r²SCAN+U gives Co3Sb4O6F6 (10-11) (R3) (terminated by Sb over O (out of OF) and OF, from the bulk band edges) an E_vac − E_CBM of 2.8 eV. r²SCAN+rVV10 predicts that alpha-beryllium bromide (110) (terminated by Br over Br and 2 Be, from the bulk band edges) has an E_vac − E_CBM of 1.5 eV. r2SCAN gives TiSi2O6 (110) (C2/c) (terminated by O over TiO, from the bulk band edges) an E_vac − E_CBM of 4.0 eV. HSE06 gives Cu2MgGeTe4 (101) (I-42m) (terminated by half a plane of Mg over Te, from the bulk band edges) an E_vac − E_CBM of 4.7 eV. r2SCAN gives CdAl4As4Se (01-120) (R3m) (terminated by Se over CdAl4As4, from the bulk band edges) an E_vac − E_CBM of 3.8 eV. HSE06 gives the (10-11) surface of Ba7Sn(BO3)6 (R-3) (ending in BO over BaO2, from the bulk band edges) an E_vac − E_CBM of 1.2 eV. r2SCAN gives BaLa2PdO5 (100) (P4/mbm) (terminated by La over 2 O, from the bulk band edges) an E_vac − E_CBM of -0.9 eV. HSE06 gives K4Na2Si6O15 (10-1) (C2/c) (terminated by K over K, Na, O, O, O and Si, from the bulk band edges) an E_vac − E_CBM of -1.5 eV. r²SCAN+U gives Bi3FeO6 (100) (Cmc21) (terminated by Bi over O, from the bulk band edges) an E_vac − E_CBM of 2.9 eV. HSE06 gives hexagonal lanthanum orthophosphate (21-30) (terminated by O (out of LaPO6) over O, half a plane of La2P2O2, O, LaPO5 (out of LaPO6) and O, from the bulk band edges) an E_vac − E_CBM of 1.4 eV. HSE06 predicts that zinc disulfide (110) (Pa-3) (terminated by ZnS2 (out of Zn2S2) over S, from the bulk band edges) has an E_vac − E_CBM of 3.2 eV. HSE06 predicts that the (21-1) face of Sc2O2(SeO3) (P21/c) (terminated by OSe (out of Sc2OSe) over O, half a plane of O, half a plane of O, O, 2 O, O, 2 Sc (out of Sc2OSe) and Sc2OSe, from the bulk band edges) has an E_vac − E_CBM of 1.8 eV.